First-principles data

formula & case & theory & remark & result \\
\hline
a-InGaZnO (In:Ga:Zn = 1:1:2) & O atom (of a hydroxyl; neighbours Zn at 1.91 Å (which has 4 O), Zn at 2.05 Å (5 O); H at 0.966 Å; 0.97 Å from the defect) at interstitial H (charge -1; as a hydroxyl; nearest metals Zn at 2.5 Å, Zn at 2.6 Å, Ga at 2.9 Å, In at 3.4 Å and Ga at 3.5 Å) & LAK on r2SCAN geometries & such values missed their lab check; a learned potential made the glass; metals trap two of the electrons, and in HSE06 such forms are almost never as stable as charge +1; the sign means little, as η is near 1 & ¹⁷O QCC (C_Q) -7.21 MHz; η$_{Q}$ 0.96 \\
amorphous InGaZnO4 & O atom (bonded to 2 In and 1 Ga; 3.52 Å from the defect) at an O vacancy (charge +2; the missing O was bonded to 2 In and 1 Zn; nearest metals In at 1.9 Å, In at 2.3 Å, Zn at 2.4 Å, Ga at 3.4 Å and Ga at 3.5 Å) & LAK on r2SCAN geometries & such values missed their lab check; a learned potential made the glass; includes a lasting rearrangement of the glass & ¹⁷O QCC (C_Q) 3.95 MHz \\
amorphous oxide of Ga and Zn in the atomic ratio 5:1 & O atom (bonded to 3 Ga; 2.33 Å from the defect) at interstitial H (charge +1; as a hydroxyl; nearest metals Ga at 2.5 Å, Zn at 2.6 Å, Ga at 2.8 Å, Ga at 3.4 Å and Zn at 3.5 Å) & LAK on r2SCAN geometries & such values missed their lab check; a learned potential made the glass; includes a lasting rearrangement of the glass & ¹⁷O QCC (C_Q) 2.61 MHz \\
a-InGaZnO (In:Ga:Zn = 2:2:1) & O atom (bonded to 3 In and 1 Ga at 1.97 to 2.33 Å), defect-free, quenched sample 6 & LAK on r2SCAN geometries & such values missed their lab check; a learned potential made the glass & ¹⁷O QCC (C_Q) -2.18 MHz \\
a-InGaZnO (In:Ga:Zn = 2:1:1) & O atom (bonded to 1 Ga and 3 Zn; 3.92 Å from the defect) at interstitial H (charge +1; as a hydroxyl; nearest metals Zn at 2.3 Å, Zn at 2.3 Å, In at 2.6 Å, Ga at 2.8 Å and In at 3.0 Å) & LAK on r2SCAN geometries & such values missed their lab check; a learned potential made the glass & ¹⁷O QCC (C_Q) -2.60 MHz \\
a-InGaZnO (In:Ga:Zn = 4:2:3) & O atom (bonded to 2 In and 1 Ga; 3.72 Å from the defect) at interstitial H (charge +1; as a hydroxyl; nearest metals Zn at 2.3 Å, In at 2.4 Å, Ga at 2.5 Å, Zn at 2.7 Å and In at 3.0 Å) & LAK on r2SCAN geometries & such values missed their lab check; a learned potential made the glass; includes a lasting rearrangement of the glass & ¹⁷O QCC (C_Q) 3.77 MHz \\
In$_{2}$O$_{3}$ with an amorphous structure & O atom (bonded to 3 In; 3.85 Å from the defect) at interstitial H (charge +1; as a hydroxyl; nearest metals In at 2.5 Å, In at 2.6 Å, In at 2.7 Å, In at 2.8 Å and In at 3.0 Å) & r²SCAN & such values missed their lab check; a learned potential made the glass; the sign means little, as η is near 1 & ¹⁷O QCC (C_Q) 4.14 MHz; η$_{Q}$ 0.93 \\